- tetragonal RuNiGa<sub>2</sub> in P4/mmm, #123, +3% shear strain between [100] and [001]: r2SCAN DOS at E<sub>F</sub> 0.305 states/eV per atom, Fermi velocity averaged over the Fermi surface 5.954 10⁵ m/s
- MnS in P63/mmc, +1.12% shear strain between [1-100] and [0001]: PBE DOS at E<sub>F</sub> 0.020 states/eV per atom, maximum local spin moment 3.886 μ_B, strain energy E<sub>s</sub> 0.202 meV per atom, τ 0.361 GPa; vs lab value: unstrained MnS (α, Fm-3m): ordered moment 5 μB (for Mn, 4.2 K)
- tetragonal Cs<sub>2</sub>ZrF<sub>4</sub>Br<sub>2</sub> in P4/mmm, #123, +1% uniaxial strain along [001]: PBE (remark: doubtful) DOS at E<sub>F</sub> 0.428 states/eV per atom
- hexagonal Ta<sub>2</sub>NbN<sub>3</sub> in P-62m, #189, at 4 GPa: AM05 DOS at E<sub>F</sub> 0.123 states/eV per atom
- orthorhombic BC<sub>2</sub>O in P222<sub>1</sub>, #17: PW91 DOS at E<sub>F</sub> 0.322 states/eV per atom
- PtNiSi2 in Pmc21, +1% uniaxial strain along [010]: WC DOS at E<sub>F</sub> 0.265 states/eV per atom
- Cs2AuSbBr6 in P4/mmm: PBEsol (remark: doubtful) DOS at E<sub>F</sub> 0.154 states/eV per atom
- hexagonal PbGe in P6<sub>3</sub>/mmc, #194, at 4.5 GPa: r2SCAN DOS at E<sub>F</sub> 0.518 states/eV per atom
- tetragonal Mg<sub>7</sub>La in P4/mmm, #123, +2% biaxial strain in the (001) plane: r2SCAN DOS at E<sub>F</sub> 0.525 states/eV per atom, strain energy E<sub>s</sub> 3.592 meV per atom, avg. in-plane stress (+ = tension) 1.147 GPa
- SnGe in C2/m, +2.25% biaxial strain in the (001) plane, other dimensions held: optB86b-vdW DOS at E<sub>F</sub> 0.547 states/eV per atom, strain energy E<sub>s</sub> 9.643 meV per atom, avg. in-plane stress (+ = tension) 2.761 GPa
- niggliite (PtSn), +1% uniaxial strain along [11-20]: r2SCAN DOS at E<sub>F</sub> 0.358 states/eV per atom, Fermi velocity averaged over the Fermi surface 10.12 10⁵ m/s
- trigonal SnReS<sub>3</sub>Se in P3m1, #156, at 0.5 GPa: rVV10 DOS at E<sub>F</sub> 0.402 states/eV per atom, spin polarisation near the Fermi level 75.47 %, maximum local spin moment 0.829 μ_B